DFT results

compound, symmetry, functional, CBM effective mass [m₀]
SnLi2TeO6, R3, r2SCAN, 0.49
Ta3Sn2KO10, P4/mmm, r2SCAN, 0.59
Mn3As2, Ibam, r²SCAN+rVV10, 1.58
ThLi2N2, P-3m1, r2SCAN, 0.98
Bi2O2ICl, P4mm, r²SCAN+D4, 0.39
NbRa2TlO6, Fm-3m, r2SCAN, 0.33
SnGeI4, P2_1/m, r2SCAN, 0.27
VMnSe, F-43m, PBE, 0.41